DFT results

## RbAu$_{2}$Br$_{6}$Cl (Cc), gap: HSE06, wavelength: 589, thickness: 500
r2SCAN+rVV10 with independent particles and HSE06's gap, at long wavelengths results
long-wave refractive index by independent particles: 2.38
long-wave birefringence by independent particles: 0.575

## CsScHfO4 (P-1), gap: HSE06, wavelength: 589, thickness: 500
r2SCAN with independent particles and HSE06's gap, at long wavelengths results
long-wave refractive index by independent particles: 1.82
long-wave birefringence by independent particles: 0.106

## Nowotny–Juza lithium zinc nitride, gap: HSE06, wavelength: 589, thickness: 500
r2SCAN+rVV10 with independent particles and HSE06's gap, at long wavelengths results
long-wave refractive index by independent particles: 2.37
long-wave birefringence by independent particles: 0.000

## Ca3In2As4 (Pnnm), gap: G0W0, wavelength: 589, thickness: 500
r2SCAN with independent particles and G0W0's gap, at long wavelengths results
long-wave refractive index by independent particles: 3.13
long-wave birefringence by independent particles: 0.110

## thallium yttrium tin sulfide (Tl$_{2}$Y$_{2}$SnS$_{5}$) (R3m), gap: HSE06, wavelength: 589, thickness: 500
r2SCAN+rVV10 with independent particles and HSE06's gap, at long wavelengths results
long-wave refractive index by independent particles: 2.84
long-wave birefringence by independent particles: 0.067

## ZnPdTeO6 (P312), gap: HSE06, wavelength: 589, thickness: 500
r2SCAN with independent particles and HSE06's gap, at long wavelengths results
long-wave refractive index by independent particles: 2.33
long-wave birefringence by independent particles: 0.245

## sodium manganese trifluoride (Fddd), gap: HSE06, wavelength: 589, thickness: 500
r2SCAN+U with independent particles and HSE06's gap, at long wavelengths results
long-wave refractive index by independent particles: 1.39
long-wave birefringence by independent particles: 0.015
experimental value: NaMnF3 (distorted perovskite, Pnma): refractive index 1.425 (at 589 nm)

## cadmium indium sulfide (Fd$\bar{3}$m), gap: G0W0, wavelength: 480, thickness: 500
r2SCAN+rVV10 with independent particles and G0W0's gap, at long wavelengths results
long-wave refractive index by independent particles: 2.46
long-wave birefringence by independent particles: 0.000
experimental value: refractive index 2.55

## Tl$_{3}$BSe$_{3}$ (P2$_{1}$/m), gap: HSE06, wavelength: 589, thickness: 500
r2SCAN with independent particles and HSE06's gap, at long wavelengths results
long-wave refractive index by independent particles: 2.85
long-wave birefringence by independent particles: 0.320

## SrAgTeF (P4/nmm), gap: G0W0, wavelength: 450, thickness: 500
r2SCAN with independent particles and G0W0's gap, at long wavelengths results
long-wave refractive index by independent particles: 2.39
long-wave birefringence by independent particles: 0.006

## calcium scandate (Cmcm), gap: HSE06, wavelength: 589, thickness: 500
r2SCAN with independent particles and HSE06's gap, at long wavelengths results
long-wave refractive index by independent particles: 1.97
long-wave birefringence by independent particles: 0.039

## NaSn3SbTe5 (R3m), gap: HSE06, wavelength: 589, thickness: 500
r2SCAN+rVV10 with independent particles and HSE06's gap, at long wavelengths results
long-wave refractive index by independent particles: 5.32
long-wave birefringence by independent particles: 0.504